{"formula": "Nb5Pd", "sg": "#65", "xc": "r2SCAN", "longest center-to-vertex distance in the Nb coordination polyhedron [Å]": 3.319}
{"formula": "orthorhombic perovskite KNbO3", "xc": "r2SCAN", "longest center-to-vertex distance in the Nb coordination polyhedron [Å]": 2.185}
{"formula": "Nb2Pd3", "sg": "Immm", "case": "+3% uniaxial strain along [010]", "xc": "r2SCAN", "longest center-to-vertex distance in the Nb coordination polyhedron [Å]": 2.961, "mean strain normal to the load axis [%]": -1.138}
{"formula": "NbMo2Si6", "sg": "C222", "case": "-1% biaxial strain in the (001) plane", "xc": "r2SCAN", "longest center-to-vertex distance in the Nb coordination polyhedron [Å]": 2.692, "ε⊥ (normal to the (001) plane) [%]": 0.455}
{"formula": "Hf2NbV5S12", "sg": "P1", "case": "+1.2% biaxial strain in the (001) plane", "xc": "HSE06", "longest center-to-vertex distance in the Nb coordination polyhedron [Å]": 2.892, "ε⊥ (normal to the (001) plane) [%]": -0.558}
{"formula": "VMoNbS6", "sg": "#8", "case": "-2% isotropic strain within the (001) plane", "xc": "r2SCAN+D3(BJ)", "longest center-to-vertex distance in the Nb coordination polyhedron [Å]": 2.435, "ε⊥ (normal to the (001) plane) [%]": 0.747}
{"formula": "HfTiNb8", "sg": "#65", "xc": "PBEsol", "longest center-to-vertex distance in the Nb coordination polyhedron [Å]": 3.353}
{"formula": "NbW", "sg": "#65", "xc": "r2SCAN", "longest center-to-vertex distance in the Nb coordination polyhedron [Å]": 2.794}
{"formula": "Ba2LaNbO6", "sg": "C2/m", "case": "+1% uniaxial strain along [010]", "xc": "r2SCAN", "longest center-to-vertex distance in the Nb coordination polyhedron [Å]": 2.009, "mean strain normal to the load axis [%]": -0.282}
{"formula": "Nb2Pd", "sg": "#69", "case": "+1% isotropic strain within the (100) plane", "xc": "r2SCAN", "longest center-to-vertex distance in the Nb coordination polyhedron [Å]": 3.154, "ε⊥ (normal to the (100) plane) [%]": -1.409}
{"formula": "Nb5Ga", "sg": "#10", "case": "under uniaxial strain of -0.75% in the [100] direction", "xc": "r2SCAN", "longest center-to-vertex distance in the Nb coordination polyhedron [Å]": 3.452}
{"formula": "NbMo2", "sg": "Cmcm", "xc": "r2SCAN", "longest center-to-vertex distance in the Nb coordination polyhedron [Å]": 2.813}
{"formula": "Nb6Cr", "sg": "#12", "case": "under uniaxial strain of +1% in the [100] direction", "xc": "r2SCAN", "longest center-to-vertex distance in the Nb coordination polyhedron [Å]": 3.391, "mean strain normal to the load axis [%]": -0.455}
{"formula": "Ta2NbSi", "sg": "Ama2", "case": "+1% biaxial strain in the (010) plane", "xc": "r2SCAN", "longest center-to-vertex distance in the Nb coordination polyhedron [Å]": 3.181, "ε⊥ (normal to the (010) plane) [%]": -0.956}
{"formula": "W2Nb", "sg": "Cmcm", "case": "+1.2% biaxial strain in the (100) plane", "xc": "r2SCAN", "longest center-to-vertex distance in the Nb coordination polyhedron [Å]": 2.835, "ε⊥ (normal to the (100) plane) [%]": -0.851}
{"formula": "NbVFe", "sg": "#74", "case": "-2.4% isotropic strain within the (010) plane", "xc": "r2SCAN", "longest center-to-vertex distance in the Nb coordination polyhedron [Å]": 3.072, "ε⊥ (normal to the (010) plane) [%]": 1.894}
{"formula": "Nb3V2Cr", "sg": "#65", "case": "+2.4% isotropic strain within the (001) plane", "xc": "r2SCAN", "longest center-to-vertex distance in the Nb coordination polyhedron [Å]": 3.308, "ε⊥ (normal to the (001) plane) [%]": -2.614}
{"formula": "TaNbPt2S6Se2", "sg": "#8", "case": "-4.5% isotropic strain within the (001) plane", "xc": "rVV10", "longest center-to-vertex distance in the Nb coordination polyhedron [Å]": 3.069, "ε⊥ (normal to the (001) plane) [%]": 3.086}
{"formula": "Ta2NbRu6Pt3", "sg": "#12", "case": "P = 2 GPa", "xc": "r2SCAN", "longest center-to-vertex distance in the Nb coordination polyhedron [Å]": 2.769, "volumetric change [%]": -0.653}